First-principles data

Crystal  Space group  Method  Remark  Formation energy [eV/atom]
VCdI4  C2/m  HSE06+D3(BJ)  doubtful: it includes the strain energy of another functional's geometry  -1.17